DFT results

Formula  System  Theory  Remark  Potential energy change at 522.4 fs [eV]
(2×1)-reconstructed silicon (100) surface with one chlorine atom bonded to each dimer atom  one impact of a neutral 35 eV Ar atom, incident along the normal, aimed at a point 0.1 Å from the highest atom, which is Cl, on a line that passes 0.10 Å from Cl 1.9 Å above the top and 0.67 Å from Si at the top, slab at 0 K, depths below the host's highest atom, negative above it  r2SCAN molecular dynamics  one trajectory, not a mean  16.51